Calculations on F on C's site next to Mg on Si's site in 4H-SiC (P63mc) (4H polytype, charge 0, spin 1/2, on the hexagonal site of C and the quasi-cubic site of Si, about C1 symmetry) with DD-PBE0 on HSE06 geometries (remark: this charge is never the stable one) yield a N↑ − N↓ summed over all C atoms of 0.23 electrons, a N↑ − N↓ summed over all F atoms of 0.11 electrons, a N↑ − N↓ summed over all Mg atoms of 0.03 electrons and a N↑ − N↓ summed over all Si atoms of 0.63 electrons.